First-principles data

| crystal | symmetry | functional | static dielectric constant |
|---|---|---|---|
| rubidium sodium gallium arsenide (Rb2NaGaAs2) | Ibam | r²SCAN | 11.4 |
| ZrVF6 | Fm-3m | PBE+U | 5.0 |
| MgLi2GeO4 | Pc | r²SCAN | 6.0 |
| lithium vanadium oxide (Li5V3O8) | C2/c | PBEsol+U | 28.2 |
| CsH4F5 | Fdd2 | r²SCAN | 4.2 |
| Cs4BiBr3 | C2/m | r2SCAN+rVV10 | 7.8 |
| AlP3O9 | P21/c | r2SCAN+rVV10 | 3.7 |
| AlSCl | P3m1 | r2SCAN+rVV10 | 6.3 |